Simulation summary

compound  space group  theory  result
Ag7In4Ga  C2/m  r2SCAN  intraband plasma frequency 5.54 eV; root-mean-square Fermi velocity 9.88 ×10⁵ m/s; ρ_0λ product 16.8 ×10⁻¹⁶ Ω m²; lowest plasma frequency ω_p 4.56 eV; highest plasma frequency ω_p in any direction 6.70 eV; resistivity scaling figure of merit ρλ for the best axis 12.6 ×10⁻¹⁶ Ω m²
Na2LaYF8  I-4m2  r2SCAN  electric field gradient V_zz at La -3.47 ×10²¹ V/m²; EFG asymmetry (La) 0.00; La NQCC (absolute value) 17.3 MHz; highest zero-field quadrupole resonance frequency of the La nuclei 3.71 MHz; electric field gradient V_zz at Y -0.27 ×10²¹ V/m²; EFG asymmetry (Y) 0.00